Calculated properties

Q: What does rev-vdW-DF2 give for the surface dissociation step AlH2F* + * → AlHF* + H* on Al/Co-terminated CoAl(110) (remark: this method puts whole depositions too far uphill)?
A: The ΔE_r (each adsorbed species calculated separately) is -0.20 eV.

Q: What does rev-vdW-DF2 give for the reaction Al(CH3CH(CH2)CH3)2(N(CH3)2)* → Al(CH3CH(CH2)CH3)2* + N(CH3)2* on Al-terminated γ-TiAl(110) (remark: this method puts whole depositions too far uphill)?
A: The ΔE_r (each adsorbed species calculated separately) is 0.02 eV.

Task: estimate the RPBE//rev-vdW-DF2 result for C–C bond cleavage in C2* to give 2 C* on Rh(211) (remark: not checked against measurements).
Answer: ΔE_r (each adsorbed species calculated separately) -0.50 eV

Task: estimate the optB88-vdW//rev-vdW-DF2 result for the reaction Ru(CH3C(CH)C(CH2)CH3)* → Ru* + CH3C(CH)C(CH2)CH3* on Ru/Si-terminated CsCl-type RuSi(110) (remark: this method puts whole depositions too far uphill).
Answer: ΔE_r (each adsorbed species calculated separately) 0.90 eV

Task: estimate the rev-vdW-DF2//r²SCAN+rVV10 result for the reaction HfCl4 → HfCl3* + Cl* at a full inhibitor layer of butylphosphonic acid (bound by BuPO3H2 → PC4H10O3* + ½ H2; 5.9 per nm²) on bare molybdenum(110) (1.54 nm² cell) (remark: not checked against measurements; a product has no bond to the surface, and might desorb; includes a rearrangement of the surface; the inhibitors move aside, over an unknown barrier).
Answer: reaction energy from the separated reactants to the adsorbed products -0.26 eV

Q: What does rev-vdW-DF2//r²SCAN+rVV10 give for the reaction [C6H6N]* + MoO2Cl2 → Cl* + [C6H6N]MoO2Cl at a full inhibitor layer of aniline (bound by aniline + OH* → C6H6N* + H2O; 3.9 per nm²), less one molecule per cell, on amorphous Ta2O5 surface with an OH density of 4.7 nm⁻² (1.27 nm² cell) (remark: not checked against measurements; in the adsorbed product the ligand only bridges to the surface; one patch of a glass that a learned potential made; the slab has a lower form)?
A: The reaction energy from the separated reactants to the adsorbed products is -0.35 eV.

Q: What does r²SCAN+rVV10//rev-vdW-DF2 give for the dissociation of adsorbed cyclo[CH(SiCl3)CHCHCHCH] into adsorbed Cp and SiCl3 on Si-terminated PtSi(011) (lattice parameters b < a < c) (remark: not checked against measurements)?
A: The ΔE_r (each adsorbed species calculated separately) is -0.05 eV.

Q: What does optB88-vdW//rev-vdW-DF2 give for the H-loss step CH2NH2* → CHNH2* + H* on the ScSi(010) slab (Sc/Si-terminated, bulk cell edges c < a < b) (remark: not checked against measurements)?
A: The ΔE_r (each adsorbed species calculated separately) is 0.69 eV.

Task: estimate the r²SCAN+rVV10//rev-vdW-DF2 result for the reaction IrO(hfac)* → Ir(hfac)* + O* on Ir(211) (hfac: hexafluoroacetylacetonate) (remark: this method puts whole depositions too far uphill).
Answer: ΔE_r (each adsorbed species calculated separately) -0.76 eV

Q: What does optB88-vdW//r²SCAN+rVV10 give for the reaction Si-H* + MoOCl4 → Si-MoOCl3* + HCl on 4H-SiC(0001), with one H on each top Si atom (0.98 nm² cell) (remark: not checked against measurements; a structure isn't fully relaxed; on the hexagonally stacked one of this polytype's two terraces; the product isn't quite the equation's)?
A: The reaction energy from the separated reactants to the adsorbed products is 1.52 eV.

Task: estimate the optB88-vdW//rev-vdW-DF2 result for the reaction Rh(CH2CCH2)* → Rh* + CH2CCH2* on Si-terminated MnP-type RhSi(011) (axes b < a < c) (remark: this method puts whole depositions too far uphill).
Answer: ΔE_r (each adsorbed species calculated separately) 0.48 eV

Q: What does optB88-vdW//r²SCAN+rVV10 give for the reaction Hf(OtBu)4 → Hf(OtBu)3* + OtBu* (Hf(OtBu)4 = tetrakis(tert-butoxo)hafnium) on bare Cu(111) (1.48 nm² cell) (remark: not checked against measurements)?
A: The energy change from isolated reactants to adsorbed products, surface annealed is -1.66 eV.

Task: estimate the optB88-vdW//r²SCAN+rVV10 result for the reaction [C2H3O2]* + Hf(NMe2)4 → NMe2* + [C2H3O2]Hf(NMe2)3* (Hf(NMe2)4 = tetrakis(dimethylamido)hafnium) at a full inhibitor layer of acetic acid (bound by AcOH + OH* → C2H3O2* + H2O; 4.1 per nm²), less one molecule per cell, on amorphous TiO2 surface with an OH density of 4.1 nm⁻² (1.46 nm² cell) (remark: not checked against measurements; one patch of a glass that a learned potential made; other bonds change too).
Answer: reaction energy from the separated reactants to the adsorbed products -1.52 eV

Q: What does optB88-vdW//rev-vdW-DF2 give for formation of cyclo[CH2CH2CH2CH2CHCH]* and H* from cyclo[CH2CH2CH2CH2CH2CH]* on the Ru(0001) facet (remark: not checked against measurements)?
A: The ΔE_r (each adsorbed species calculated separately) is -0.35 eV.

Task: estimate the rev-vdW-DF2 result for surface decomposition of Ta(CH3)* to Ta(CH2)* + H* on the Al termination of Al3Ta(110) (remark: this method puts whole depositions too far uphill).
Answer: ΔE_r (each adsorbed species calculated separately) 0.37 eV

Task: estimate the HSE06-D3(BJ)//r²SCAN+rVV10 result for the reaction C2H5* + H* → C2H6(g) (recombinative desorption) at two bonded surface atoms (Al-C2H5 and N-H) on otherwise clean AlN(10-10) (1.23 nm² cell) (remark: not checked against measurements).
Answer: E_rxn to fully separated products 1.75 eV, ΔE_rxn (adsorbed products, before desorption) 1.16 eV and energy of desorption of the gaseous product 0.59 eV

Task: estimate the RPBE//rev-vdW-DF2 result for the elementary step CoH(PF3)3* + * → CoH(PF3)2* + PF3* on Si-terminated CoSi2(111) (remark: this method puts whole depositions too far uphill).
Answer: ΔE_r (each adsorbed species calculated separately) -0.91 eV

Q: What does HSE06-D3(BJ)//r²SCAN+rVV10 give for the reaction O-H* + MoCl5 → O-MoCl4* + HCl at a full inhibitor layer of 1,3-diisopropylimidazol-2-ylidene (bound by IiPr + H* → C9H17N2*; 0.7 per nm²) on amorphous SiO2 surface with an OH density of 4.1 nm⁻² (1.45 nm² cell) (remark: not checked against measurements; one patch of a glass that a learned potential made; the slab has a lower form)?
A: The reaction energy from the separated reactants to the adsorbed products is -1.45 eV and the reaction energy from the separated reactants to the separated products is -0.86 eV.

Task: estimate the optB88-vdW//rev-vdW-DF2 result for CH2NH(ads) → CH2(ads) + NH(ads) on hexagonal MoSi2(10-11) (Si termination) (remark: not checked against measurements).
Answer: ΔE_r (each adsorbed species calculated separately) -0.58 eV

Task: estimate the optB88-vdW//rev-vdW-DF2 result for the reaction Al(CH3)2Cl* → Al(CH3)Cl* + CH3* on Al/Rh-terminated RhAl(110) (remark: this method puts whole depositions too far uphill).
Answer: ΔE_r (each adsorbed species calculated separately) -0.11 eV

Q: What does r²SCAN+rVV10//rev-vdW-DF2 give for the reaction Ni(tmeda)Cl2* + AlH3* → Ni(tmeda)Cl* + AlH3Cl* on Al/Ni-terminated NiAl(110) (tmeda: tetramethylethylenediamine) (remark: this method puts whole depositions too far uphill)?
A: The ΔE_r (each adsorbed species calculated separately) is -1.33 eV.

Task: estimate the PBE0-D3(BJ) on r²SCAN+rVV10 geometries result for the reaction Si-N + HBr → Si-Br + H-N of one molecule with one Si-N bond in hydrogenated amorphous SiCN with 39 atomic percent hydrogen (simulated as Si36N22C28H54) (at one 1.77 Å bond picked as typical, with the attacked Si bonded to 3 N and 1 C, and the leaving N to 3 Si at angles of 118° and 122° to the bond) (remark: the same calculation in r2SCAN+rVV10 missed its lab check on reaction energies; the glass is a bond-switching model).
Answer: ΔE_r with respect to the isolated gas molecule and the empty glass host (exothermic if < 0) -0.84 eV

Task: estimate the r²SCAN+rVV10//rev-vdW-DF2 result for the reaction CCCC* → 2 C2* on Si-terminated Mo3Si(110) (remark: not checked against measurements).
Answer: ΔE_r (each adsorbed species calculated separately) -0.14 eV

Task: estimate the rev-vdW-DF2 result for BBB* dissociation to B2* + B* on Si-terminated IrSi(011) (cell axes ordered b < a < c) (remark: not checked against measurements).
Answer: ΔE_r (each adsorbed species calculated separately) 0.30 eV